DD-PBE0 on HSE06 geometries run on InGaZnO4 (P2/m), Sn_In–Zn_Ga complex, Ga and Zn ordered in rows, charge +1, spin 1/2, on the In site with 6 O at a mean 2.19 Å, about Cs symmetry, nucleus: In with 6 O at 2.15 to 2.25 Å, 3.14 Å from the atom with the most spin finished: ¹¹⁵In nuclear quadrupole coupling constant = 193 MHz, Voronoi spin population of the atom = -0.002 electrons
ωB97X-D3(BJ) run on gaseous TiCl4(OMe2)⁺, doublet, cation of: tetrachloro(dimethyl ether)titanium finished: E_ZPE = 2.413 eV
r²SCAN + T-matrix and Boltzmann transport run on BN (F-43m), F_i defect, net charge +1 per defect, number density 1 x 10^20/cm^3, scattering by free charge carriers excluded (remark: this method missed its lab check on dopants that give free carriers; the defect's scattering is probably a little low) finished: phonon heat conductivity at a temperature of 200 K = 781 W/(m·K), phonon heat conductivity at a temperature of 400 K = 361 W/(m·K), phonon heat conductivity at a temperature of 600 K = 285 W/(m·K)
HSE06 run on interstitial H in non-crystalline In-Zn oxide of metal ratio In:Zn = 1:3, 153-atom model no. 2, EF = E_CBM, chemical potential from ½H2 (remark: a learned potential made the glass; the activation energy is too high, to judge by measurements) finished: E_form,min + E_mig (long-range), charge +1 = 0.09 eV
scalar-relativistic LDA run on an isolated pair of neutral V and Mn atoms, lowest electronic state found, spin-unrestricted (remark: unlike r2SCAN's) finished: net unpaired electron count at an internuclear distance of 0.5 Å = 0.00
ωB97M-V with measured sublimation enthalpies run on Ru(PF3)5(g) + 15 CH3CH(CH3)OH(g) → Ru(s) + 15 CH3C(CH3)O(g) + 5 PH3(g) + 15 HF(g) (remark: this method missed its lab check) finished: reaction enthalpy ΔH at T = 298 K = 18.78 eV
r2SCAN run on cubic diamond (C), Na_i migration, path: the lowest for long-range travel, charge +1 (remark: this method missed its lab check) finished: migration barrier at a hydrostatic volumetric strain of -1.5% = 2.073 eV, migration barrier at a hydrostatic volumetric strain of +1.5% = 1.986 eV, minimum hopping barrier among orientations at ε_biaxial = -2% in the (001) plane = 2.125 eV, minimum hopping barrier among orientations at ε_biaxial = +2% in the (001) plane = 1.921 eV, lowest migration barrier over all orientations with uniaxial stress along [110] giving -1% strain = 1.894 eV, lowest migration barrier over all orientations with uniaxial stress along [110] giving +1% strain = 1.848 eV
B2GP-PLYP-D3(BJ)//ωB97X-D3(BJ) run on electron-induced heterolysis W(OH)4 → W(OH)3⁺ + OH⁻ in the gas phase (remark: not checked against measurements) finished: Eth (thermochemical, 0 K) = 8.95 eV
transition-state theory on r²SCAN+rVV10 run on amorphous Al2O3 with 7.2 OH per nm², reaction [C4H10O3P]* + Mo(PhEt)2 → [C4H10O3P]Mo(PhEt)* + PhEt (Mo(PhEt)2 = bis(ethylbenzene)molybdenum) at a full inhibitor layer of butylphosphonic acid (bound by BuPO3H2 + OH* → PC4H10O3* + H2O; 5.4 per nm²), less one molecule per cell,, 1.11 nm² cell, gas at 10 Pa (remark: not checked against measurements; from a constrained structure, not a true saddle; one patch of a glass that a learned potential made; the products lie above the transition state; the reference layer relaxed to a lower form; the slab has a lower form; with estimated vibrations) finished: log10 of the reaction probability per surface collision at 250 °C = -23.2
RPBE ΔSCF on r²SCAN+rVV10 geometries run on clean NiSi(010) (Pnma setting, b the shortest axis), surface Si atom (bonded to 4 Ni and Si, and to Br of the adsorbate; 0.1 Å above the adsorbate-free surface's top heavy atom) beside adsorbed atomic Br, surface coverage 0.89 nm⁻² (remark: its lab check passed, but had no case like this; the thin slab distorts; the surface is metastable, as it has a lower form) finished: Si 2p3/2 binding energy (referenced to the Fermi level, calibrated to one measured line) = 99.84 eV, binding energy offset of the silicon 2p3/2 photoemission peak from the substrate's own peak = 0.16 eV
DD-PBE0 on HSE06 geometries run on monoclinic HfO2 (P21/c), Ti_i defect, charge +1, spin 1/2, about Ci symmetry, nucleus: Hf with 7 O at 2.03 to 2.25 Å, 4.95 Å from the atom with the most spin, mean of 2 alike finished: Voronoi spin population of the atom = 0.002 electrons
HISS run on hexagonal La2O3, Mn_La defect, total magnetic moment 3 μB for q = +1 and 4 μB for q = 0, metastable configuration at q = 0 (remark: one charge is never the lowest (negative U); such barriers missed their lab check, and real ones can be far lower) finished: electron capture barrier from Marcus theory (initial charge state +1) = 0.86 eV